{"formula": "HgCdSSe", "sg": "#160", "case": "(11-20) surface plane, 4.3 Å film", "xc": "r2SCAN meta-GGA", "E_vac − E_VBM [eV]": 5.86}
{"formula": "ordered Sc0.5Al0.5N", "sg": "#123", "case": "(110) surface plane, 4.3 Å film", "xc": "GGA-PBEsol", "E_vac − E_VBM [eV]": 3.53}
{"formula": "Tl2Ga2SeTe3", "sg": "Cmcm", "xc": "GGA-PBE", "volume [Å^3/atom]": 31.3}
{"formula": "ordered In0.6Al0.4P", "sg": "#44", "xc": "GGA-PBE", "formation enthalpy [eV atom⁻¹]": -0.38}
{"formula": "CoAgAl2", "sg": "P4/mmm", "xc": "GGA-PBE", "magnetization M [μ_B/atom]": 0.13}
{"formula": "tetratantalum hafnium pentacarbide (HfTa4C5)", "sg": "#71", "case": "point defect C_i^{0}, 30-atom cell", "xc": "GGA-PBE", "maximum change in position of a host atom [angstrom]": 0.323}
{"formula": "In3AlAs3Bi", "sg": "#38", "xc": "r2SCAN meta-GGA", "lattice constant a [angstrom]": 4.344, "unit-cell parameter b [angstrom]": 8.732, "length of lattice vector c [angstrom]": 12.35}
{"formula": "MoSeTe", "sg": "P-6m2", "case": "neutral Te interstitial, 24-atom cell", "xc": "PBE+D3(BJ)", "maximum change in position of a host atom [angstrom]": 2.899}